DFT results

crystal  symmetry  functional  remark  result
γ-Ag<sub>3</sub>IS  -  r²SCAN  signs depend on the cell's orientation  piezoelectric stress coefficient e<sub>11</sub> -0.14 C/m2; piezoelectric stress coefficient e<sub>14</sub> 0.12 C/m2; piezoelectric stress coefficient e<sub>15</sub> -0.14 C/m2; piezoelectric stress coefficient e<sub>22</sub> 0.14 C/m2; piezoelectric stress coefficient e<sub>31</sub> 0.09 C/m2; piezoelectric stress coefficient e<sub>33</sub> 0.30 C/m2
CdAs2  I4122  r²SCAN+rVV10 and r²SCAN  signs depend on the cell's orientation  piezoelectric stress coefficient e<sub>14</sub> -0.20 C/m2
GaOPSr  P6<sub>3</sub>mc, #186  r²SCAN  signs depend on the cell's orientation  piezoelectric stress coefficient e<sub>15</sub> 0.48 C/m2; piezoelectric stress coefficient e<sub>31</sub> 0.39 C/m2; piezoelectric stress coefficient e<sub>33</sub> -0.04 C/m2
Ti2VO3(PO4)  P1  r²SCAN+U and HSE06  signs depend on the cell's orientation  piezoelectric stress coefficient e<sub>31</sub> 0.33 C/m2; piezoelectric stress coefficient e<sub>32</sub> -0.02 C/m2; piezoelectric stress coefficient e<sub>33</sub> 0.53 C/m2; piezoelectric stress coefficient e<sub>34</sub> 0.29 C/m2; piezoelectric stress coefficient e<sub>35</sub> -0.49 C/m2; piezoelectric stress coefficient e<sub>36</sub> -0.39 C/m2
Ca<sub>2</sub>O<sub>9</sub>P<sub>2</sub>Ti  Cc, #9  r²SCAN  signs depend on the cell's orientation  piezoelectric stress coefficient e<sub>31</sub> -0.55 C/m2; piezoelectric stress coefficient e<sub>32</sub> -0.48 C/m2; piezoelectric stress coefficient e<sub>33</sub> -1.67 C/m2; piezoelectric stress coefficient e<sub>35</sub> -0.22 C/m2
Nb3Sb(PO4)6  R3  r²SCAN  signs depend on the cell's orientation  piezoelectric stress coefficient e<sub>11</sub> 0.19 C/m2; piezoelectric stress coefficient e<sub>14</sub> 0.03 C/m2; piezoelectric stress coefficient e<sub>15</sub> -0.13 C/m2; piezoelectric stress coefficient e<sub>22</sub> -0.42 C/m2; piezoelectric stress coefficient e<sub>31</sub> -0.19 C/m2; piezoelectric stress coefficient e<sub>33</sub> 0.00 C/m2
NiGaCrO4  P4122  r²SCAN+U and HSE06  signs depend on the cell's orientation  piezoelectric stress coefficient e<sub>14</sub> 0.01 C/m2
melilite-type Ba<sub>2</sub>MnO<sub>7</sub>Si<sub>2</sub>  -  r²SCAN+U and HSE06  signs depend on the cell's orientation  piezoelectric stress coefficient e<sub>14</sub> 0.03 C/m2; piezoelectric stress coefficient e<sub>36</sub> -0.13 C/m2
B<sub>6</sub>Mg<sub>4</sub>O<sub>12</sub>Se  I-43m, #217  r²SCAN  signs depend on the cell's orientation  piezoelectric stress coefficient e<sub>14</sub> 0.47 C/m2
CsDyS<sub>4</sub>Si  P2<sub>1</sub>2<sub>1</sub>2<sub>1</sub>, #19  r²SCAN+rVV10 and r²SCAN  signs depend on the cell's orientation  piezoelectric stress coefficient e<sub>14</sub> 0.00 C/m2; piezoelectric stress coefficient e<sub>25</sub> 0.02 C/m2; piezoelectric stress coefficient e<sub>36</sub> -0.04 C/m2
FeMgO<sub>14</sub>P<sub>4</sub>V  P1, #1  r²SCAN+U and HSE06  signs depend on the cell's orientation  piezoelectric stress coefficient e<sub>31</sub> 0.27 C/m2; piezoelectric stress coefficient e<sub>32</sub> 0.13 C/m2; piezoelectric stress coefficient e<sub>33</sub> 0.10 C/m2; piezoelectric stress coefficient e<sub>34</sub> -0.10 C/m2; piezoelectric stress coefficient e<sub>35</sub> 0.09 C/m2; piezoelectric stress coefficient e<sub>36</sub> 0.01 C/m2
AsKSe<sub>2</sub>  Cc, #9  r²SCAN+rVV10 and r²SCAN  signs depend on the cell's orientation  piezoelectric stress coefficient e<sub>11</sub> 0.13 C/m2; piezoelectric stress coefficient e<sub>12</sub> -0.02 C/m2; piezoelectric stress coefficient e<sub>13</sub> 0.05 C/m2; piezoelectric stress coefficient e<sub>15</sub> -0.05 C/m2; piezoelectric stress coefficient e<sub>24</sub> 0.04 C/m2; piezoelectric stress coefficient e<sub>26</sub> 0.04 C/m2
In5S5Br  Pmn21  r²SCAN  signs depend on the cell's orientation  piezoelectric stress coefficient e<sub>15</sub> -0.04 C/m2; piezoelectric stress coefficient e<sub>24</sub> 0.03 C/m2; piezoelectric stress coefficient e<sub>31</sub> -0.10 C/m2; piezoelectric stress coefficient e<sub>32</sub> -0.32 C/m2; piezoelectric stress coefficient e<sub>33</sub> -0.29 C/m2
Ba<sub>2</sub>O<sub>9</sub>V<sub>3</sub>  P2<sub>1</sub>, #4  PBEsol+U  signs depend on the cell's orientation  piezoelectric stress coefficient e<sub>34</sub> -0.07 C/m2; piezoelectric stress coefficient e<sub>36</sub> 0.01 C/m2
beta1-F<sub>6</sub>K<sub>2</sub>Th  -  r²SCAN  signs depend on the cell's orientation  piezoelectric stress coefficient e<sub>11</sub> 0.25 C/m2
Mg4MnSe5  I-4  r²SCAN+rVV10 and HSE06  signs depend on the cell's orientation  piezoelectric stress coefficient e<sub>14</sub> 0.18 C/m2; piezoelectric stress coefficient e<sub>15</sub> 0.13 C/m2; piezoelectric stress coefficient e<sub>31</sub> 0.13 C/m2; piezoelectric stress coefficient e<sub>36</sub> 0.18 C/m2